Computed values

formula & symmetry & method & result \\
\hline
Cs2KScSb2 & Ibam & r2SCAN+rVV10 & per-atom electron population of the occupied Cs(5p) states 6.0; occupied Cs 5p band centre relative to the VBM -9.64 eV; per-atom electron population of the occupied K(3p) states 6.0; occupied K 3p band centre relative to the VBM -14.65 eV; per-atom electron population of the occupied Sc(3d) states 1.6; occupied Sc 3d band centre relative to the VBM -1.00 eV \\
C10H10F4N3NbO & Cc & r2SCAN+rVV10 & per-atom electron population of the occupied N(2p) states 3.5; occupied N 2p band centre relative to the VBM -5.54 eV; per-atom electron population of the occupied H(1s) states 0.6; occupied H 1s band centre relative to the VBM -6.34 eV; per-atom electron population of the occupied F(2p) states 5.5; occupied F 2p band centre relative to the VBM -4.21 eV \\
TiIrZn & Cmcm & r2SCAN & per-atom electron population of the occupied Ti(3d) states 2.9; E$_{F}$-referenced center of mass of the occupied Ti 3d partial DOS -2.17 eV; per-atom electron population of the occupied Ir(5d) states 8.2; E$_{F}$-referenced center of mass of the occupied Ir 5d partial DOS -3.10 eV; per-atom electron population of the occupied Zn(3d) states 9.9; E$_{F}$-referenced center of mass of the occupied Zn 3d partial DOS -7.58 eV \\
Mg2CrV3S8 & R-3m & r2SCAN & per-atom electron population of the occupied Cr(3d) states 4.6; occupied Cr 3d band centre relative to the VBM -2.40 eV; per-atom electron population of the occupied V(3d) states 3.6; occupied V 3d band centre relative to the VBM -2.00 eV; per-atom electron population of the occupied S(3p) states 4.9; occupied S 3p band centre relative to the VBM -3.25 eV \\
Sc2BiTe & R3m & r2SCAN+rVV10 & per-atom electron population of the occupied Sc(3d) states 1.9; E$_{F}$-referenced center of mass of the occupied Sc 3d partial DOS -2.32 eV; per-atom electron population of the occupied Bi(6s) states 1.7; E$_{F}$-referenced center of mass of the occupied Bi 6s partial DOS -11.35 eV; per-atom electron population of the occupied Bi(6p) states 4.0; E$_{F}$-referenced center of mass of the occupied Bi 6p partial DOS -2.82 eV \\
CsAgScCl$_{5}$ & C2/c & r2SCAN+rVV10 & per-atom electron population of the occupied Cs(5p) states 6.0; occupied Cs 5p band centre relative to the VBM -6.50 eV; per-atom electron population of the occupied Ag(4d) states 9.9; occupied Ag 4d band centre relative to the VBM -1.58 eV; per-atom electron population of the occupied Sc(3d) states 1.5; per-atom electron population of the occupied Cl(3p) states 5.6 \\
AgIn$_{2}$Ga$_{2}$ & Ibam & r2SCAN & per-atom electron population of the occupied Ga(4s) states 1.3; E$_{F}$-referenced center of mass of the occupied Ga 4s partial DOS -5.99 eV; per-atom electron population of the occupied Ga(4p) states 2.1; E$_{F}$-referenced center of mass of the occupied Ga 4p partial DOS -3.12 eV \\
Ruddlesden-Popper SrLa$_{2}$Al$_{2}$O$_{7}$ & - & r2SCAN & per-atom electron population of the occupied O(2p) states 5.0; occupied O 2p band centre relative to the VBM -1.97 eV \\
rosiaite (PbSb$_{2}$O$_{6}$) & - & r2SCAN & per-atom electron population of the occupied Pb(6s) states 1.9; occupied Pb 6s band centre relative to the VBM -5.24 eV; per-atom electron population of the occupied Pb(6p) states 0.8; occupied Pb 6p band centre relative to the VBM -3.45 eV; per-atom electron population of the occupied Sb(5s) states 0.7; occupied Sb 5s band centre relative to the VBM -8.56 eV \\
Sr$_{2}$SnSe$_{3}$F$_{2}$ & Pnma & r2SCAN & per-atom electron population of the occupied F(2p) states 5.8; occupied F 2p band centre relative to the VBM -4.32 eV \\
SrCa2Zn3 & P4/mmm & r2SCAN & per-atom electron population of the occupied Zn(3d) states 10; E$_{F}$-referenced center of mass of the occupied Zn 3d partial DOS -7.16 eV \\
Ru2HfSi & P4/mmm & r2SCAN & per-atom electron population of the occupied Ru(4d) states 7.4; E$_{F}$-referenced center of mass of the occupied Ru 4d partial DOS -3.26 eV; per-atom electron population of the occupied Hf(5d) states 2.9; E$_{F}$-referenced center of mass of the occupied Hf 5d partial DOS -3.92 eV; per-atom electron population of the occupied Si(3p) states 2.7; E$_{F}$-referenced center of mass of the occupied Si 3p partial DOS -4.81 eV \\
ScMnNa$_{2}$Te$_{4}$ & P2/m & r2SCAN+rVV10 & per-atom electron population of the occupied Mn(3d) states 5.4; E$_{F}$-referenced center of mass of the occupied Mn 3d partial DOS -3.42 eV; per-atom electron population of the occupied Sc(3d) states 1.7; per-atom electron population of the occupied Te(5s) states 1.8; E$_{F}$-referenced center of mass of the occupied Te 5s partial DOS -10.77 eV; per-atom electron population of the occupied Te(5p) states 4.9 \\
Sc$_{3}$Pd$_{4}$In$_{2}$ & P$\bar{3}$m1 & r2SCAN & per-atom electron population of the occupied In(5p) states 2.6; E$_{F}$-referenced center of mass of the occupied In 5p partial DOS -2.73 eV \\
RuPt$_{7}$ & Fm$\bar{3}$m & r2SCAN & per-atom electron population of the occupied Ru(4d) states 7.1; E$_{F}$-referenced center of mass of the occupied Ru 4d partial DOS -2.90 eV; per-atom electron population of the occupied Pt(5d) states 8.9; E$_{F}$-referenced center of mass of the occupied Pt 5d partial DOS -3.55 eV \\
Nb$_{3}$CuAl$_{3}$Si$_{2}$ & P$\bar{6}$2m & r2SCAN & per-atom electron population of the occupied Nb(4d) states 4.6; E$_{F}$-referenced center of mass of the occupied Nb 4d partial DOS -2.66 eV; per-atom electron population of the occupied Cu(3d) states 9.7; E$_{F}$-referenced center of mass of the occupied Cu 3d partial DOS -4.69 eV; per-atom electron population of the occupied Al(3p) states 2.2; E$_{F}$-referenced center of mass of the occupied Al 3p partial DOS -4.49 eV \\
LaMnPt$_{2}$ & R$\bar{3}$m & r2SCAN & per-atom electron population of the occupied Pt(5d) states 9.1; E$_{F}$-referenced center of mass of the occupied Pt 5d partial DOS -3.29 eV \\
BaV$_{2}$(P$_{2}$O$_{7}$)$_{2}$ & P$\bar{1}$ & r2SCAN+U & per-atom electron population of the occupied Ba(5p) states 6.0; occupied Ba 5p band centre relative to the VBM -12.25 eV; per-atom electron population of the occupied V(3d) states 3.0; occupied V 3d band centre relative to the VBM -2.35 eV; per-atom electron population of the occupied P(3p) states 1.1; occupied P 3p band centre relative to the VBM -6.98 eV \\
CrPd$_{12}$Sn$_{3}$ & P4/mmm & r2SCAN & per-atom electron population of the occupied Cr(3d) states 4.8; E$_{F}$-referenced center of mass of the occupied Cr 3d partial DOS -1.83 eV; per-atom electron population of the occupied Pd(4d) states 9.4; E$_{F}$-referenced center of mass of the occupied Pd 4d partial DOS -2.79 eV; per-atom electron population of the occupied Sn(5s) states 1.4; E$_{F}$-referenced center of mass of the occupied Sn 5s partial DOS -7.70 eV \\
La$_{3}$Mg$_{3}$Ir$_{2}$Pt & P$\bar{6}$2m & r2SCAN & per-atom electron population of the occupied Pt(5d) states 9.3; E$_{F}$-referenced center of mass of the occupied Pt 5d partial DOS -3.42 eV \\
BaHf2O5 & C2/m & r2SCAN & per-atom electron population of the occupied Ba(5p) states 5.9; occupied Ba 5p band centre relative to the VBM -10.61 eV; per-atom electron population of the occupied Hf(5d) states 1.8; occupied Hf 5d band centre relative to the VBM -3.24 eV; per-atom electron population of the occupied O(2p) states 5.0; occupied O 2p band centre relative to the VBM -2.25 eV \\
Fe$_{2}$SiS$_{4}$ & Pnma & r2SCAN & per-atom electron population of the occupied Fe(3d) states 6.4; occupied Fe 3d band centre relative to the VBM -3.11 eV; per-atom electron population of the occupied Si(3p) states 2.2; per-atom electron population of the occupied S(3p) states 4.8; occupied S 3p band centre relative to the VBM -3.97 eV \\
ScAg$_{3}$ & Pm$\bar{3}$n & r2SCAN & per-atom electron population of the occupied Sc(3d) states 2.0; E$_{F}$-referenced center of mass of the occupied Sc 3d partial DOS -2.23 eV; per-atom electron population of the occupied Ag(4d) states 9.8; E$_{F}$-referenced center of mass of the occupied Ag 4d partial DOS -5.36 eV \\
KHg2GaBr4 & Fddd & r2SCAN+rVV10 & per-atom electron population of the occupied Ga(4p) states 1.7; per-atom electron population of the occupied Br(4p) states 5.4; occupied Br 4p band centre relative to the VBM -2.00 eV \\
Y4ZnIn & P4/mmm & r2SCAN & per-atom electron population of the occupied Y(4d) states 2.1; E$_{F}$-referenced center of mass of the occupied Y 4d partial DOS -1.26 eV; per-atom electron population of the occupied Zn(3d) states 9.9; E$_{F}$-referenced center of mass of the occupied Zn 3d partial DOS -7.10 eV; per-atom electron population of the occupied In(5s) states 1.2; E$_{F}$-referenced center of mass of the occupied In 5s partial DOS -5.68 eV \\
La$_{3}$YSn$_{2}$ & Ibam & r2SCAN & per-atom electron population of the occupied La(5d) states 2.1; E$_{F}$-referenced center of mass of the occupied La 5d partial DOS -1.52 eV; per-atom electron population of the occupied La(4f) states 0.1; E$_{F}$-referenced center of mass of the occupied La 4f partial DOS -1.12 eV; per-atom electron population of the occupied Y(4d) states 2.0; E$_{F}$-referenced center of mass of the occupied Y 4d partial DOS -1.53 eV \\
Cs2NaIrH6 & P-3m1 & r2SCAN & per-atom electron population of the occupied Cs(5p) states 6.0; occupied Cs 5p band centre relative to the VBM -8.09 eV; per-atom electron population of the occupied Ir(5d) states 8.2; occupied Ir 5d band centre relative to the VBM -1.03 eV; per-atom electron population of the occupied H(1s) states 1.3; occupied H 1s band centre relative to the VBM -2.25 eV \\
GaAlVF$_{6}$ & P312 & r2SCAN+U & per-atom electron population of the occupied Ga(4s) states 1.9; occupied Ga 4s band centre relative to the VBM -3.55 eV; per-atom electron population of the occupied Ga(4p) states 0.4; occupied Ga 4p band centre relative to the VBM -6.63 eV; per-atom electron population of the occupied Al(3p) states 0.5; occupied Al 3p band centre relative to the VBM -7.55 eV \\
Pb$_{2}$MoO$_{3}$F$_{4}$ & Cc & r2SCAN & per-atom electron population of the occupied O(2p) states 4.7; occupied O 2p band centre relative to the VBM -2.13 eV; per-atom electron population of the occupied F(2p) states 5.6; occupied F 2p band centre relative to the VBM -2.31 eV \\
BaMgSiO$_{4}$ & P6$_{3}$ & r2SCAN & per-atom electron population of the occupied Ba(5p) states 5.9; occupied Ba 5p band centre relative to the VBM -10.29 eV; per-atom electron population of the occupied Si(3p) states 0.9; occupied Si 3p band centre relative to the VBM -3.29 eV; per-atom electron population of the occupied O(2p) states 5.3; occupied O 2p band centre relative to the VBM -1.80 eV \\
C$_{22}$H$_{17}$P & P2$_{1}$ & r2SCAN+rVV10 & per-atom electron population of the occupied C(2p) states 3.1; occupied C 2p band centre relative to the VBM -5.46 eV; per-atom electron population of the occupied H(1s) states 0.7; occupied H 1s band centre relative to the VBM -6.20 eV; per-atom electron population of the occupied P(3p) states 2.9; occupied P 3p band centre relative to the VBM -3.46 eV \\
C10H12FeN6O2PdS4 & P-1 & r2SCAN+rVV10 & per-atom electron population of the occupied Fe(3d) states 6.1; occupied Fe 3d band centre relative to the VBM -3.70 eV; per-atom electron population of the occupied Pd(4d) states 9.0; occupied Pd 4d band centre relative to the VBM -3.18 eV; per-atom electron population of the occupied C(2p) states 2.4; occupied C 2p band centre relative to the VBM -6.37 eV \\